Computed values

Q: What does optB88-vdW//r2SCAN+rVV10 give for the reaction Ru(tmm)(CO)3 → Ru(tmm)(CO)2* + CO* (Ru(tmm)(CO)3 = tricarbonyl(trimethylenemethane)ruthenium) at a full inhibitor layer of diethyl disulfide (bound by Et2S2 → 2 C2H5S*; 2.8 per nm²) on bare TiN(100) (1.78 nm² cell) (remark: not checked against measurements)?
A: The apparent barrier (transition state vs. separated reactants) is 1.77 eV, the TS energy on the inhibited surface relative to that on the uninhibited surface, each at its best site is 2.34 eV and the ΔE_r for forming the adsorbed products from the non-interacting reactants is 0.62 eV.

Q: What does optB88-vdW//r2SCAN+rVV10 give for trimethoxy(propyl)silane adsorbed on clean (0001) surface of cobalt (slab cell with a surface area of 1.47 nm²) (remark: not checked against measurements)?
A: The molecular ΔE_ads (negative for binding) is -1.34 eV.

Q: What does transition-state theory on rev-vdW-DF2//r2SCAN+rVV10 give for (cyclopentadienyl)tris(dimethylamido)hafnium adsorbed on a full inhibitor layer of 1-octanethiol (bound by OctSH + OH* → C8H17S* + H2O; 4.2 per nm²) on amorphous HfO2 with 6.7 OH per 100 Å² of surface (slab cell with a surface area of 1.19 nm²) (remark: not checked against measurements; one patch of a glass that a learned potential made; with estimated vibrations)?
A: The lg(k_des/s⁻¹), molecular desorption, T = 150 °C is 12.9.

Q: What does transition-state theory on rev-vdW-DF2//r2SCAN+rVV10 give for RuO4 adsorbed on a full inhibitor layer of butyl(dimethylamino)dimethylsilane (bound by SiMe2(nBu)(NMe2) → SiC8H20N* + ½ H2; 1.3 per nm²), less one molecule per cell, on clean (111) surface of copper (slab cell with a surface area of 1.48 nm²) (remark: not checked against measurements; a better pose may have been missed; with estimated vibrations)?
A: The Arrhenius E_a for molecular desorption at 250 °C is 2.79 eV, the lg(k_des/s⁻¹), molecular desorption, T = 150 °C is -16.2, the lg(k_des/s⁻¹), molecular desorption, T = 250 °C is -9.8 and the lg(k_des/s⁻¹), molecular desorption, T = 350 °C is -5.5.

Q: What does r2SCAN+rVV10 give for the reaction SiH2Cl2 → SiH2Cl* + Cl* (with one of the surface's OH pulled off it and onto the Si, so that the unit has no bond to the surface) on amorphous Al2O3 with 7.2 OH per 100 Å² of surface (slab cell with a surface area of 1.11 nm²) (remark: a product has no bond to the surface, and might desorb; one patch of a glass that a learned potential made; other bonds change too; the slab has a lower form)?
A: The bond distance of the new Si-O bond in the final state is 1.61 Å and the bond distance of the new Cl-Al bond in the final state is 2.66 Å.

Task: estimate the transition-state theory on r2SCAN+rVV10 result for the reaction [C5H6O2]H* + CoCp2 → [C5H6O2]Co(C5H5)* + CpH (CoCp2 = bis(cyclopentadienyl)cobalt) at a full inhibitor layer of acetylacetone (enol) (bound by Hacac → C5H7O2* + ½ H2; 2.5 per nm²), less one molecule per cell, on clean (0001) surface of ruthenium (A = 1.57 nm², P = 10 Pa) (remark: not checked against measurements; a structure isn't fully relaxed; from a constrained structure, not a true saddle; the final products' energy is unknown; with estimated vibrations).
Answer: base-10 logarithm of the per-site net rate in s⁻¹ at 150 °C, assuming no competing reactions -15.4, base-10 logarithm of the per-site net rate in s⁻¹ at 250 °C, assuming no competing reactions -12.4 and base-10 logarithm of the per-site net rate in s⁻¹ at 350 °C, assuming no competing reactions -10.5

Task: estimate the HSE06-D3(BJ)//r2SCAN+rVV10 result for MoO2Cl2 adsorbed on a full inhibitor layer of aniline (bound by aniline + OH* → C6H6N* + H2O; 3.3 per nm²) on hydroxyl-covered hexagonal La2O3(0001) (OH coverage 10.0 nm⁻²) (slab cell with a surface area of 1.20 nm²) (remark: not checked against measurements; the slab has a lower form; the surface has many forms, and lower ones may exist).
Answer: molecular ΔE_ads (negative for binding) -0.89 eV

Q: What does rev-vdW-DF2//r2SCAN+rVV10 give for the reaction C4H11OSi* → CH3* + C3H8OSi* at a full inhibitor layer of methoxytrimethylsilane (bound by SiMe3(OMe) → SiC4H11O* + ½ H2; 2.6 per nm²) on bare Mo(110) (1.54 nm² cell) (remark: r2SCAN+rVV10 missed its lab check on layers' densities and losses; a higher saddle may lie on the way; other bonds change too)?
A: The activation energy is 0.72 eV.

Task: estimate the transition-state theory on HSE06-D3(BJ)//r2SCAN+rVV10 result for dicarbonyl(cyclopentadienyl)(ethyl)ruthenium adsorbed on a full inhibitor layer of acetic acid (bound by AcOH + OH* → C2H3O2* + H2O; 3.4 per nm²) on amorphous SiO2 with 4.1 OH per 100 Å² of surface (slab cell with a surface area of 1.45 nm²) (remark: not checked against measurements; one patch of a glass that a learned potential made; the slab has a lower form; with estimated vibrations).
Answer: Arrhenius E_a for molecular desorption at 250 °C 0.64 eV, lg(k_des/s⁻¹), molecular desorption, T = 150 °C 10.3, lg(k_des/s⁻¹), molecular desorption, T = 250 °C 11.8 and lg(k_des/s⁻¹), molecular desorption, T = 350 °C 12.7

Task: estimate the RPBE//r2SCAN+rVV10 result for tricarbonyl(2,3-dimethylbutadiene)ruthenium adsorbed on clean NiSi(010) facet (space group No. 62 in the Pnma setting, shortest lattice vector b) (slab cell with a surface area of 1.13 nm²) (remark: not checked against measurements; a lower, reacted state exists; includes a rearrangement of the surface; the slab has a lower form).
Answer: molecular ΔE_ads (negative for binding) 0.80 eV

Q: What does HSE06-D3(BJ)//r2SCAN+rVV10 give for tricarbonyl(trimethylenemethane)ruthenium adsorbed on a full inhibitor layer of 3-hexyne (bound by hexyne + H* → C6H11*; 2.8 per nm²) on wurtzite-type CoO(0001) surface with a bridging OH coverage of 5.7 nm⁻² (model of the native oxide of Co) (slab cell with a surface area of 1.40 nm²) (remark: not checked against measurements)?
A: The molecular ΔE_ads (negative for binding) is -0.37 eV.

Task: estimate the r2SCAN+rVV10 result for the reaction O-H* + Ta(NMe2)5 → O-Ta(NMe2)4* + HNMe2 (Ta(NMe2)5 = pentakis(dimethylamido)tantalum) on OH-terminated disordered RuO2 layer on Ru(0001) at 3.8 OH/nm², modelling native ruthenium oxide (slab cell with a surface area of 1.57 nm²) (remark: a structure isn't fully relaxed; one patch of a glass that a learned potential made).
Answer: d_TS(H–N) of the bond formed in the reaction 1.39 Å, d_TS(Ta–O) of the bond formed in the reaction 2.07 Å, O–H separation at the saddle point for the bond that breaks 1.12 Å, Ta–N separation at the saddle point for the bond that breaks 2.19 Å, lower bound for the imaginary normal-mode frequency of the first-order saddle point 483 cm^-1 and ZPE correction to the transition-state energy, relative to the separated reactants 0.04 eV